Within r2SCAN+rVV10, a surface Zn atom (bonded to 3 O, and to S of the adsorbate; 0.2 Å above the adsorbate-free surface's top heavy atom) beside reacted EtSH (split into C2H5S (on Zn) and H (on O)) on pristine wurtzite ZnO(10-10) (adsorbed at a surface density of 0.75 × 10¹⁴ per cm²) (remark: other products may be lower) is found to have a minimum Zn–O bond length of 1.90 Å, a distance from Zn to its farthest bonded O neighbor of 2.07 Å and a length of the Zn-S bond to the adsorbed species of 2.26 Å.